- Ti2VO5 (space group Cc): HSE06 HSE06-calculated average altermagnetic (AM) splitting of opposite-spin bands 0.020 eV
- LiGeTe2 (space group P-1, triclinic), (100) facet: r²SCAN+rVV10 ionization potential 4.7 eV
- Heusler Co2TiAl (space group Fm-3m, cubic), double counting: fixed, bands: pbesol, kelvin: 600: PBEsol+DMFT at 600 K with a fixed double counting smaller of the magnetic-ion shares of the valence and conduction band edge states in DMFT, taken as 0 when no gap exists or a wide band sets it 0.00 %
- NbN2 (niobium dinitride) (space group C2/m, monoclinic): r2SCAN volume 10 Å^3/atom
- Cr2SiOSe4 (space group C2/m, monoclinic): r²SCAN+rVV10 theoretical direct gap Eg^dir 1.07 eV
- NiV2Cl6 (space group C2/m, monoclinic): r²SCAN+U volume 22 Å^3/atom
- B4O5S (space group C2, monoclinic): r²SCAN+rVV10 formation enthalpy -2.2 eV per atom
- La2ScNiPt2C4 (space group Pm): r2SCAN ρ_calc 8.30 g/cm3, ΔE vs. competing phases 98 meV per atom, atomization energy per atom 6.40 eV per atom, electronic density of states at the Fermi level N(EF) 0.43 per eV per atom
- Fe11Co2Rh3 (space group Pm-3m, cubic), (221) facet: r2SCAN surface energy 2.6 J m⁻²
- Sb2SiSe5 (space group C2/m, monoclinic): HSE06+D3 formation enthalpy -0.3 eV per atom
- LiLa3HfTiO9 (space group P-1, triclinic): r2SCAN volume 13 Å^3/atom
- MgInO2 (space group P42/mmc, tetragonal): r2SCAN formation enthalpy -1.9 eV per atom